rev-vdW-DF2//r2SCAN+rVV10 gives the reaction OMe* → H2C=O* + H* (ligand's decomposition on a metal; following MeOH → OMe* + H) on Co(0001) clean surface (0.84 nm² cell) an energy barrier of 0.93 eV and a reverse activation energy of 0.38 eV.
r2SCAN molecular dynamics predicts that the recoil ejection of Ga from the surface of pristine In$_{0.5}$Ga$_{0.5}$As(110) (kick along the outward normal to the Ga atom, which has 3 Ga-As bonds to the surface and lies 0.84 Å below the highest atom, 1.46 nm² cell at 0 K) (remark: not checked against measurements) has an estimated kinetic energy remaining in the outward motion of Ga once free of the surface, given a recoil of 6.373 eV of 0.00 eV, an estimated kinetic energy remaining in the outward motion of Ga once free of the surface, given a recoil of 6.724 eV of 0.38 eV and an estimated kinetic energy remaining in the outward motion of Ga once free of the surface, given a recoil of 8.49 eV of 2.19 eV.
r2SCAN predicts that interstitial Mg in ZrSiO4 (space group I41/amd) has a d$_{min}$(Mg–O), q = +2 of 1.91 Å, a d$_{min}$(Mg–O), q = +1 of 1.93 Å and a d$_{min}$(Mg–O), q = 0 of 1.86 Å.
r2SCAN predicts that a substitutional Ba impurity at the Ta site (BaTa) in ferroelectric lithium metatantalate has a d$_{min}$(Ba–O), q = +3 of 2.52 Å, an off-center displacement of Ba (charge state +3) of 0.46 Å, a d$_{min}$(Ba–O), q = +1 of 2.41 Å, an off-center displacement of Ba (charge state +1) of 0.51 Å, a d$_{min}$(Ba–O), q = -1 of 2.41 Å and an off-center displacement of Ba (charge state -1) of 0.65 Å.
rev-vdW-DF2 predicts that CH$_2$CHCH$_2$-precovered Mo(321) (2.7 CH$_2$CHCH$_2$ per nm²) with adsorbed H$_2$ (1.11 nm² cell) (remark: this method missed its lab check on clean surfaces; it may split as it lands) has a shift in adsorption energy vs. the clean surface (positive if weaker) of 0.22 eV.
LAK on r2SCAN geometries gives a Ga atom (bonded to 4 O; 2.89 Å from the defect) at an O vacancy (charge +2; the missing O was bonded to 2 Ga and 1 Zn; nearest metals Zn at 1.5 Å, Ga at 2.1 Å, Ga at 2.9 Å, Zn at 3.1 Å and Ga at 3.3 Å) in amorphous Ga-Zn oxide (Ga:Zn = 1:1) (remark: such values missed their lab check; a learned potential made the glass; includes a lasting rearrangement of the glass) a nuclear quadrupole coupling constant C_Q of ⁷¹Ga of -17.6 MHz.
r2SCAN+rVV10 predicts that a shorted parallel-plate capacitor made of (0001)-oriented WZ ZnO and (111)-oriented, carbon-terminated TaC electrodes (8 cation planes thick, rock-salt TaC strained to fit the film, abrupt single-domain model) (remark: this method missed its lab check; carriers spilled into the film in r2SCAN+rVV10, so barriers and fields reflect a pinned band edge, not the interface; includes any change in the interface's bonding) has a ΔΦ$_B$ for electrons (P away from electrode − P toward electrode) of -1.88 eV and an effective screening length λ$_{eff}$ of -0.088 Å.
transition-state theory on r2SCAN+rVV10 predicts that the reaction Si-C + CH3OH → Si-OCH3 + H-C of one molecule with one Si-C bond in amorphous organosilicate dielectric (SiCOH) with a CH$_2$ bridge fraction of 0.25 (model composition Si$_{32}$C$_{16}$O$_{48}$H$_{32}$) (at one 1.86 Å bond picked for a low transition state, with the attacked Si bonded to 3 O and 1 C, and the leaving C to 2 H and 2 Si at angles of 110°, 110° and 112° to the bond) (remark: not checked against measurements; the glass is a bond-switching model; no tunnelling or back reaction) has a base-10 logarithm of the ZPE-inclusive rate prefactor in s⁻¹ at 25 °C of 14.6, an intrinsic rate constant at 400 °C with the molecule in place at the bond (log10 of the value in s⁻¹) of 0.2, a log10(r/s⁻¹) for the per-bond rate r at 400 °C and an equilibrium gas pressure of 1 bar of -4.6, a base-10 logarithm of the ZPE-inclusive rate prefactor in s⁻¹ at 400 °C of 13.3, an intrinsic rate constant at 900 °C with the molecule in place at the bond (log10 of the value in s⁻¹) of 5.4 and a log10(r/s⁻¹) for the per-bond rate r at 900 °C and an equilibrium gas pressure of 1 bar of -0.5.
r2SCAN predicts that manganese-doped InP (F-43m) with a dopant concentration of 6.1×10²⁰ atoms/cm³ (3.12% of the indium replaced) (periodic array of neutral dopants, at the undoped r2SCAN+rVV10 lattice, site symmetry -43m, no spin-orbit coupling) (remark: not checked against measurements) has a net magnetic moment per dopant of 4 Bohr magnetons, a local magnetization on Mn of 4.04 Bohr magnetons and a mag. moment on the atoms bonded to Mn of -0.18 Bohr magnetons.
LDA gives Y/H co-substituted polar orthorhombic ZrO$_2$, Y at 3.12% of the cation sublattice and H at 1.56% of the anion sublattice (stress-free, one quasi-random Zr31YO63H cell, single domain, axis 1 the long one and 3 along the polarization as counted from fluorite) (remark: not checked against measurements) a piezoelectric charge constant d33 of -3.5 pm/V, a piezoelectric charge constant d31 of -0.4 pm/V, a piezoelectric charge constant d32 of -2.9 pm/V, a piezoelectric charge constant d15 of -1.7 pm/V, a piezoelectric charge constant d24 of 8.8 pm/V and a d$_{33}$,f of a substrate-clamped film along the c axis of -4.68 pm/V.
r2SCAN+rVV10 predicts that single V atom on unsupported 1H-phase WSe$_2$ monolayer with a W vacancy and three of the Se atoms bonded to it also missing, cut from the upper face (remark: not checked against measurements; the atom falls into the opening, which then holds it; a hop in from further out wasn't calculated; leaving the opening costs more) has an E$_a$ for penetration of the sheet from above, from the landing site of 0.00 eV and an activation energy for passing through the sheet from below, starting from the landing site of 0.00 eV.
harmonic transition-state theory on RPBE//rev-vdW-DF2 predicts that the reaction NiCp(NO)* → Ni(cyclo[CCHCHCHCH])(NO)* + H* on Si-terminated NiSi2(111) precovered with 2.6 N(CH3)2 per nm² (1.15 nm² cell) (remark: the barrier may be too low, as DFT didn't follow the whole path; may be too fast, as any rise to the separated fragments isn't counted) has a decadic logarithm of the reactive sticking coefficient at 300 °C in the absence of blocking by the layer of -25.7.
transition-state theory on HSE06-D3(BJ)//r2SCAN+rVV10 gives the reaction PCl2* → PCl* + Cl* (decomposition of an adsorbed fragment; the group's Cl moves to a surface Ge atom that is two bonds from its site, and its P atom bonds to a surface Ge atom that is bonded to its site) at neighbouring atoms of two dimers in one row (Ge-PCl2 and Ge-Cl) on otherwise clean Ge(001)-2×1 (2.56 nm² cell) (remark: r2SCAN+rVV10 missed its lab check on barriers; a spin crossing wasn't calculated) a log10 of the rate constant in s⁻¹ at 300 °C of 6.2, a log10 of the rate constant in s⁻¹ at 400 °C of 7.2 and a log10 of the rate constant in s⁻¹ at 500 °C of 7.9.
ωB97X-D3(BJ) gives the reactant complex of the gas-phase protolysis AlH(CH3)2 + CH3CH(CH3)OH → Al(CH3CH(CH3)O)(CH3)2 + H2 (singlet) a relative entropy at 298 K and 1 bar (vs. separated reactants) of -174.6 J/(mol K) and a Hirshfeld fragment charge (first reactant) of -0.31 e.
r2SCAN+rVV10//rev-vdW-DF2 gives the reaction Ru(Me-amd)2(CO)2(g) + 1/3 O3(g) → Ru(s) + 2 CH3NC(CH3)NCH2(g) + 2 CO(g) + H2O(g) (Me-amd: N,N'-dimethylacetamidinate) (remark: this method missed its lab check, putting depositions too far uphill) a reaction energy without zero-point or thermal corrections of 1.97 eV, a ΔG at 200 °C with each gas at 1 bar of -0.98 eV, a ΔG at 300 °C with each gas at 1 bar of -1.53 eV and a ΔG at 400 °C with each gas at 1 bar of -2.08 eV.
PBEsol on HSE06 geometries gives a defect pair of a substitutional Mn impurity at the Ga site and a substitutional Ca impurity at the Ga site (MnGa–CaGa) in wurtzite gallium mononitride (charge 0, spin 3/2, about Cs symmetry, nucleus: Ga with 4 N at 1.94 to 1.97 Å, 3.14 Å from the atom with the most spin, mean of 2 alike) (remark: the isotropic part lacks core polarization) a ⁶⁹Ga isotropic hyperfine coupling of 15.1 MHz and a ⁶⁹Ga anisotropic hyperfine parameter b (A∥ = a + 2b) of 1.01 MHz.